At the r2SCAN level, As substituting for Sb (9-fold site) in Pd2Sb (Cc) (1 in 12) shows a density of states within about 0.4 eV of the Fermi level of 0.291 states/eV per atom.